bare (0001) face of Ru, one impact of a neutral 35 eV Ar atom, normal incidence, aimed 0.1 Å from the center of the widest gap in the top layer, impact parameters 1.46 and 1.58 Å to two top-layer Ru atoms, slab temperature 0 K, depth measured from the topmost host atom (negative above it)
functional: r2SCAN molecular dynamics
remark: one trajectory, not a mean
slab KE at t = 614.5 fs: 4.69 eV

β-Si<sub>3</sub>N<sub>4</sub>(0001) carrying 6.0 nm⁻² NH<sub>2</sub> and 6.0 nm⁻² NH, NH<sub>2</sub>-to-Cl exchanged at 6.0 nm⁻², one impact of a neutral 25 eV Ar atom, target at 0 K, bombarded at normal incidence, line of incidence 0.08 Å from H (0.7 Å above the surface) and 0.49 Å from N (0.1 Å deep), depth zero at the highest host atom, negative on the vacuum side
functional: r2SCAN molecular dynamics
remark: one trajectory, not a mean
slab KE at t = 240.3 fs: 5.32 eV
slab KE at t = 280.3 fs: 4.10 eV

bare MgO(100) surface, one impact of a neutral 25 eV Ar atom, incident along the normal, aimed at a point 0.1 Å from the middle of the widest gap between the top atoms, on a line that passes 1.40 Å from O at the top and 1.45 Å from Mg at the top, slab at 0 K, depths below the host's highest atom, negative above it
functional: r2SCAN molecular dynamics
remark: the total energy wasn't well conserved; one trajectory, not a mean
slab KE at t = 1.2 fs: 0.00 eV
slab KE at t = 7.1 fs: 0.00 eV
slab KE at t = 13 fs: 0.00 eV
slab KE at t = 19 fs: 0.04 eV
slab KE at t = 25.5 fs: 1.01 eV
slab KE at t = 28.6 fs: 2.96 eV

bare (110) face of Mo, one impact of a neutral 5 eV Cl atom, perpendicular impact on a slab at 0 K, lateral offsets of 0.87 Å from an uppermost Mo and 0.84 Å from Mo lying 2.1 Å below the top, depth positive below the highest host atom
functional: r2SCAN molecular dynamics
remark: one trajectory, not a mean
slab KE at t = 72.8 fs: 1.77 eV
slab KE at t = 177 fs: 3.33 eV
slab KE at t = 299.5 fs: 2.32 eV
slab KE at t = 415.9 fs: 2.36 eV
slab KE at t = 612.8 fs: 2.31 eV

amorphous SiO2 with 4.1 Si-CH3 per nm², one impact of a neutral 15 eV Ar atom, incident along the normal, aimed at a point 0.1 Å from the middle of the widest gap between the top atoms, on a line that passes 1.83 Å from O 1.7 Å below the top and 1.53 Å from O 2.5 Å below the top, slab at 0 K, depths below the host's highest atom, negative above it
functional: r2SCAN molecular dynamics
remark: the total energy wasn't well conserved; one trajectory, not a mean; a learned potential made the glass
slab KE at t = 433.3 fs: 3.72 eV

Cl/Si(100)-(2×1) at 1 ML, one Cl on every dimer atom, with 6.8 per nm² of the Cl exchanged for F, one impact of a neutral 25 eV Ar atom, straight down the normal, aimed 1.31 Å off the Si atom sitting 2.5 Å below the top and 0.63 Å off the Si atom sitting 3.8 Å below the top, slab at 0 K, depth measured downward from the host's highest atom, negative above
functional: r2SCAN molecular dynamics
remark: one trajectory, not a mean
slab KE at t = 541.1 fs: 3.67 eV

bare GaN(10-10) surface, one impact of a neutral 15 eV Ar atom, incident along the normal, aimed at a point 0.1 Å from the middle of the widest gap between the top atoms, on a line that passes 1.64 Å from N at the top and 1.73 Å from Ga 0.3 Å below the top, slab at 0 K, depths below the host's highest atom, negative above it
functional: r2SCAN molecular dynamics
remark: one trajectory, not a mean
slab KE at t = 1.3 fs: 0.00 eV
slab KE at t = 8.9 fs: 0.00 eV
slab KE at t = 16.5 fs: 0.01 eV
slab KE at t = 24.3 fs: 0.15 eV
slab KE at t = 34.2 fs: 0.85 eV
slab KE at t = 40 fs: 2.08 eV

reconstructed a-Al<sub>2</sub>O<sub>3</sub> surface with F, one impact of a neutral 15 eV Ar atom, normal incidence, aim point 0.1 Å from the highest-lying Al, line–atom distances 0.84 Å (F, 1.3 Å above top) and 0.10 Å (Al, at top), 0 K slab, depth = distance below the highest host atom, negative when above
functional: r2SCAN molecular dynamics
remark: one trajectory, not a mean; a learned potential made the glass
slab KE at t = 53.5 fs: 7.15 eV
slab KE at t = 85.4 fs: 6.60 eV
slab KE at t = 121.3 fs: 5.25 eV
slab KE at t = 151.6 fs: 5.55 eV
slab KE at t = 183.2 fs: 5.36 eV
slab KE at t = 225.2 fs: 5.44 eV

Cu(111) with 9.1 nm⁻² of Cl added to the clean surface, one impact of a neutral 35 eV Ar atom, 0° incidence, aimed 0.1 Å from the midpoint of the widest opening between the uppermost atoms, line of flight 0.09 Å from a Cu atom lying 0.5 Å beneath the top and 1.39 Å from another Cu atom lying 2.5 Å beneath the top, T<sub>slab</sub> = 0 K, depths below the topmost host atom (negative above)
functional: r2SCAN molecular dynamics
remark: one trajectory, not a mean
slab KE at t = 38.1 fs: 19.39 eV
slab KE at t = 54.5 fs: 23.21 eV
slab KE at t = 69.4 fs: 15.32 eV
slab KE at t = 84.1 fs: 16.53 eV
slab KE at t = 98.6 fs: 13.64 eV
slab KE at t = 113.1 fs: 10.91 eV